Computed values

According to r2SCAN, MgSc (#129) has a formation energy from the elements of -0.04 eV per atom.